At the r2SCAN level, TaRuRhPd (Pmmm) shows a reflectivity at 450 nm of 61 %, a reflectivity at 550 nm of 64 %, a reflectivity at 633 nm of 63 % and a reflectivity at 650 nm of 62 %.
At the r2SCAN level, Sn4Au3ScSr2 (P-4m2) shows a resistivity–mean free path product along the worst axis of 105 ×10⁻¹⁶ Ω m².